{"formula": "monoclinic LaAg5Zn7", "sg": "C2, #5", "case": "Vac_Zn^0 (next to 5 Ag, 2 La and 5 Zn), 26-atom cell, chemical potentials of the pure elements", "xc": "PET-OMat-S (machine-learned potential)", "defect formation enthalpy ΔHf [eV]": 0.60}
{"formula": "orthorhombic Ba5Bi3O", "sg": "Fmmm, #69", "case": "Vac_O^0, 36-atom cell, chemical potentials of the pure elements", "xc": "DFT (r2SCAN)", "defect formation enthalpy ΔHf [eV]": 4.98}
{"formula": "Y4Ga3Al", "sg": "Pmm2", "case": "neutral Y vacancy (next to 2 Al and 5 Ga), 32-atom cell, from the pure elements", "xc": "DFT-PBEsol", "defect formation enthalpy ΔHf [eV]": 3.57}
{"formula": "orthorhombic ordered In0.5Ga0.5N", "sg": "Amm2, #38", "case": "In_Ga^0 (site 1 of 2), 32-atom cell, chemical potentials of the pure elements", "xc": "DFT (LDA)", "remark": "doubtful: it includes the strain energy of another functional's geometry", "defect formation enthalpy ΔHf [eV]": 1.11}
{"formula": "tetragonal TaNb2Co9", "sg": "P4/mmm, #123", "case": "Vac_Nb^0, 48-atom cell, chemical potentials of the pure elements", "xc": "DFT (r2SCAN)", "remark": "doubtful", "defect formation enthalpy ΔHf [eV]": 1.38}
{"formula": "cubic PtGaGe", "sg": "F-43m, #216", "case": "Ge_Pt^0, 24-atom cell, chemical potentials of the pure elements", "xc": "r2SCAN+D3(BJ)-ATM+SOC", "remark": "doubtful", "defect formation enthalpy ΔHf [eV]": 2.21}
{"formula": "monoclinic ordered Sn0.5Ge0.25Si0.25", "sg": "Cm, #8", "case": "Vac_Ge^0 (next to 4 Sn), 24-atom cell, chemical potentials of the pure elements", "xc": "optB88-vdW", "remark": "doubtful: it includes the strain energy of another functional's geometry", "defect formation enthalpy ΔHf [eV]": 0.99}
{"formula": "Au3GaAl2", "sg": "P21/m", "case": "neutral Ga-on-Al antisite (8-fold site), 24-atom cell, from the pure elements", "xc": "rMS-RPBEl", "remark": "doubtful: it includes the strain energy of another functional's geometry", "defect formation enthalpy ΔHf [eV]": 0.44}
{"formula": "monoclinic ordered Ge0.6875Si0.3125", "sg": "Cm, #8", "case": "Vac_Si^0 (site 3 of 5), 48-atom host supercell, Ge-rich regime", "xc": "DFT-PBEsol", "remark": "doubtful", "defect formation enthalpy ΔHf [eV]": 2.48}
{"formula": "rhombohedral NbV2C2", "sg": "R-3m, #166", "case": "Va_V^0, 35-atom cell, chemical potentials of the pure elements", "xc": "DFT-PBEsol", "defect formation enthalpy ΔHf [eV]": 4.19}
{"formula": "hexagonal Ni3C", "sg": "P6322, #182", "case": "C_i^0, 24-atom host supercell, Ni-rich regime", "xc": "AM05", "remark": "doubtful: it includes the strain energy of another functional's geometry", "defect formation enthalpy ΔHf [eV]": 0.89}
{"formula": "K3MnH5", "sg": "I4/mcm", "case": "neutral Mn interstitial, 36-atom cell, from the pure elements", "xc": "DFT-PBEsol", "remark": "not the ground state", "defect formation enthalpy ΔHf [eV]": 1.72}
{"formula": "trigonal ordered Ga0.5Al0.5As0.5Sb0.5", "sg": "P3m1, #156", "case": "Vac_Ga^0, 36-atom cell, chemical potentials of the pure elements", "xc": "DFT (r2SCAN)", "defect formation enthalpy ΔHf [eV]": 3.07}
{"formula": "rhombohedral Ag4Sn3Se8", "sg": "R-3m, #166", "case": "Ag_Sn^0, 30-atom cell, chemical potentials of the pure elements", "xc": "DFT (r2SCAN)", "defect formation enthalpy ΔHf [eV]": 1.16}
{"formula": "monoclinic KBPO4F", "sg": "Cc, #9", "case": "Vac_P^0, 48-atom cell, chemical potentials of the pure elements", "xc": "SevenNet-0 (machine-learned potential)", "defect formation enthalpy ΔHf [eV]": 11.14}
{"formula": "Hf3S2SeTe3", "case": "Vac_Se^0 in a sheet, 36-atom cell, chemical potentials of the pure elements", "xc": "DFT (r2SCAN)", "defect formation enthalpy ΔHf [eV]": 4.06}
{"formula": "monoclinic ordered Mg0.25Cd0.625Zn0.125S", "sg": "Cm, #8", "case": "Zn_Cd^0 (site 1 of 5), 32-atom cell, chemical potentials of the pure elements", "xc": "r2SCAN+D4", "defect formation enthalpy ΔHf [eV]": -0.22}
{"formula": "rhombohedral CsClF6", "sg": "R-3, #148", "case": "F_i^0, 24-atom cell, chemical potentials of the pure elements", "xc": "DFT-PBEsol", "defect formation enthalpy ΔHf [eV]": 0.85}
{"formula": "monoclinic Ba4PtPdBr2", "sg": "P2/m, #10", "case": "Vac_Pd^0, 32-atom cell, chemical potentials of the pure elements", "xc": "DFT (LDA)", "remark": "doubtful: it includes the strain energy of another functional's geometry", "defect formation enthalpy ΔHf [eV]": 1.33}
{"formula": "trigonal ordered ZnS0.625Se0.125Te0.25", "sg": "P3m1, #156", "case": "Vac_Zn^0 (site 3 of 8), 48-atom cell, chemical potentials of the pure elements", "xc": "PET-OMat-S (machine-learned potential)", "defect formation enthalpy ΔHf [eV]": 2.78}
{"formula": "hexagonal ScInAl", "sg": "P-6m2, #187", "case": "In_Sc^0, 36-atom cell, chemical potentials of the pure elements", "xc": "BLYP", "remark": "doubtful: it includes the strain energy of another functional's geometry", "defect formation enthalpy ΔHf [eV]": 2.11}
{"formula": "hexagonal TiAl2", "sg": "P63/mmc, #194", "case": "Vac_Ti^0, 36-atom host supercell, Ti-rich regime", "xc": "revTPSS", "remark": "doubtful: it includes the strain energy of another functional's geometry", "defect formation enthalpy ΔHf [eV]": 3.26}
{"formula": "Sr2PtNi3Sb4", "sg": "P-4m2", "case": "neutral Sb vacancy (site 2 of 3), 30-atom cell, from the pure elements", "xc": "hybrid DFT (HSE06)", "remark": "doubtful: it includes the strain energy of another functional's geometry", "defect formation enthalpy ΔHf [eV]": 1.39}
{"formula": "rhombohedral ZnIn2GeO6", "sg": "R3, #146", "case": "He_i^0, 40-atom cell, chemical potentials of the pure elements", "xc": "DFT (r2SCAN)", "defect formation enthalpy ΔHf [eV]": 1.32}